Within HSE06, one O atom replacing C in the vicinity of the SiO2/4H-SiC(11-20) interface (interface 1, depth 2.5 Å on the 4H-SiC side) (remark: one site in one model; one charge is only metastable; this method missed its lab check) is found to have an ε(+2/+1) − E_VBM, 4H-SiC of -0.02 eV.